| formula | space group | functional | result |
|---|---|---|---|
| monoclinic Na2Cr3Cl8 | C2/m | r2SCAN+U+rVV10 | electron density of states mass 14 m_e; effective density of conduction states at 300 K 1.3e+21 per cm³; distance to the next conduction band of its spin 0.04 eV; hole mass 33 m_e; hole density of states mass 17 m_e; effective density of valence states at 300 K 1.7e+21 per cm³ |
| monoclinic Na4CdUO6 | C2/m | DFT-r2SCAN | electron density of states mass 36 m_e; effective density of conduction states at 300 K 5.4e+21 per cm³; distance to the next conduction band 0.67 eV; hole mass 4.1 m_e; hole density of states mass 7.2 m_e; effective density of valence states at 300 K 4.8e+20 per cm³ |